Within r2SCAN+rVV10, the reaction Ru(EtCp)2 → C14H17Ru* + H* (by C-H scission; Ru(EtCp)2 = bis(ethylcyclopentadienyl)ruthenium) at a full inhibitor layer of pyridine (bound by pyridine → C5H4N* + ½ H2; 4.7 per nm²) on bare W(110) (1.48 nm² cell) (remark: the inhibitors move aside, over an unknown barrier) is found to have a Bader partial charge on the reacting W atom in the transition-state structure of 0.26 e, a Bader partial charge on the reacting C atom in the transition-state structure of -0.23 e and a Bader partial charge on the reacting H atom in the transition-state structure of -0.17 e.